r²SCAN+rVV10 predicts that the (105) surface of Sc5Sb4Se (Immm) has a surface formation energy of 0.69 J m-2.

r2SCAN meta-GGA gives the HfTa3Si2(131) surface (Fmm2, no. 42) a surface formation energy of 2.56 J m-2.